Computed values

Compound  Symmetry  System  Method  Largest displacement of a host atom [Å]
Ag3LiO2  Ibam  O_i⁰, cell size N_atoms = 24  PBE  0.609